[RPBE//r2SCAN+rVV10] fluorinated monoclinic HfO2(-111), with 18.3 F per nm², reaction Hf(acac)* + F* + Hacac(g) → Hf(acac)2* + HF(g) at a top Hf atom (originally bonded to 6 F; already out on the surface, 6.3 Å from its lattice site), in a rebuilt form of the surface, 1.31 nm² cell (remark: not checked against measurements; the surface has many rebuilt forms, and lower ones may exist; the surface is metastable, as it has a lower form): energy change on ligand uptake = 0.27 eV
[LAK on r2SCAN geometries] amorphous ternary oxide containing indium and zinc in a mole ratio of 1 to 5, Zn atom (bonded to 4 O at 1.94 to 2.04 Å) (the lower in coupling of 2 such), pristine, quenched model 3 (remark: such values missed their lab check; a learned potential made the glass): C_Q (e²qQ/h) of ⁶⁷Zn = 10.5 MHz